Simulation summary

TbCuSi (P63/mmc), neutral Si-on-Cu antisite, 24-atom cell
functional: optPBE-vdW
N(E) within ~0.4 eV of EF: 1.857 states/eV per atom
spin polarization around the Fermi energy: -75.54 %
M_tot per cell: 47.55 μB
largest local spin magnetic moment μ_spin: 5.743 μB

V4W3Mn (P4/mmm, tetragonal), (110) surface plane, film 10.6 angstroms in thickness
functional: SCAN+rVV10
work function Φ: 4.91 eV

Ge (P43212, tetragonal), niobium at a substitutional site (NbGe) (site 2 of 2), site fraction 1/24
functional: optB86b-vdW
remark: doubtful: it includes the strain energy of another functional's geometry
ΔE_sub: 1.43 eV

HgZnSeTe (Pmn21, orthorhombic), (110) surface plane, film 7.7 angstroms in thickness
functional: DFT-PBEsol
calculated minimum vertical band gap: 1.297 eV

RuPt (P-6m2)
functional: DFT (LDA)
N(E) within ~0.2 eV of EF: 1.392 states/eV per atom
average band velocity magnitude at EF: 3.569 10⁵ m/s

V6CoPd (Pm-3, cubic), neutral palladium monovacancy (v_Pd), simulation box of 32 atoms
functional: DFT-r2SCAN
average outward movement of the atoms coordinating the defect site: -0.060 Å
largest host-atom relaxation distance: 0.062 Å

AlN (F-43m), Zn substituting for Al, 1 in 27
functional: r²SCAN+D3(BJ)
M_tot per cell: 1 μB
largest local spin magnetic moment μ_spin: 0.130 μB

InGa3TeSe3 (P1, triclinic), zinc on the gallium site (ZnGa) (next to 1 Ga, 2 Se and 1 Te), site fraction 1/12
functional: DFT (LDA)
calculated largest spacing between adjacent energy levels near the Fermi level: 0.299 eV
calculated E_gap (HOMO-LUMO): 0.000 eV